First-principles data

Compound & Space group & Functional & Remark & Highest zone-center phonon [cm⁻¹] \\
\hline
CsTlO$_{2}$ & R$\bar{3}$m, rhombohedral & r2SCAN+D3(BJ)-ATM & without LO-TO splitting & 416 \\